First-principles data

- La-Y-Pt-Cu compound La2Y2PtCu3 [Pmm2], Pmm2 ordering, 50% unlike pairs: MACE-MPA-0 (machine-learned potential) total energy minus that of the Pmm2 configuration in which 75% of pairs are unlike 3.282 meV per atom